DFT results

[DFT-PBEsol] (101)-oriented alpha-cristobalite SiO2 with 4.9 Q3 Si-OH surface sites per nm², band of the skeletal bend at CH bonded to two C and Ir (mixed with the antisymmetric Ir-C stretch of CH bonded to two C and Ir; the lower in wavenumber of 2 such; one mode per cell) at the reacting site after the step O-H* + Ir(EtCp)(cod) → O-Ir(cod)* + EtCpH (cod = 1,5-cyclooctadiene), cell area 1.6 nm² (remark: not checked against measurements; another conformer than in r2SCAN+rVV10; the product may have lower forms; rough, from few k-points): IR intensity per cell summed over both in-plane directions = 1.6 km/mol